First-principles data

| Compound | Case | Method | Remark | Transition state energy with respect to the isolated reactants [eV] | Reverse activation energy from an intermediate [eV] |
|---|---|---|---|---|---|
| β-Si3N4(0001) with mixed NH2 (6.0 per nm²) and NH (6.0 per nm²) termination | reaction N-H* + ZrCl4 → N-ZrCl3* + HCl (first ligand exchange), 1.50 nm² supercell | rev-vdW-DF2//r2SCAN+rVV10 | r2SCAN+rVV10 missed its lab check on barriers; a higher saddle may lie on the way | -0.22 | 0.64 |